Simulation summary

| formula | space group | case | method | remark | lowest optical phonon at the zone centre (negative if imaginary) [cm⁻¹] |
|---|---|---|---|---|---|
| hexagonal Cu2OSe | P-6m2 | - | MACE-MPA-0 (machine-learned potential) | - | -30.93 |
| trigonal Cd3SeTe2 | P-3m1 | - | PBEsol | - | 23.05 |
| ZnHgSeTe | Pmm2 | +0.5% biaxial strain in the (100) plane | SevenNet-0 (machine-learned potential) | - | 34.14 |
| zinc aluminum sulfide (ZnAl2S4) | - | ultrathin sheet | PBE | - | 46.35 |
| vacancy-ordered double perovskite cesium chlorostannate | - | - | r²SCAN | - | 50.79 |
| WMo | Cmmm | -1.5% biaxial strain in the (010) plane | PET-OMAD-S (machine-learned potential) | - | 166.1 |
| hexagonal B3N2As | P-6m2 | - | rev-vdW-DF2 | - | -435.5 |
| trigonal GaBPSb | P3m1 | (10-10) in-plane biaxial strain of +0.8% | PET-MAD-S 1.6 (machine-learned potential) | - | 85.53 |
| orthorhombic SrCoOTe | Cmcm | - | MACE-MPA-0 (machine-learned potential) | doubtful: it relaxed to a cell whose proportions differ from the given one's by over 8% | -89.05 |
| tetragonal bismuth(III) oxychloride | P4/nmm | uniaxial strain ∥ [110]: +4.5% | revPBE+D3(BJ) | - | 57.87 |
| rhombohedral BiCu3S3 | R-3 | - | MACE-MPA-0 (machine-learned potential) | - | 23.93 |
| In4GaSb5 | Imm2 | - | PET-OMAD-S (machine-learned potential) | - | 34.05 |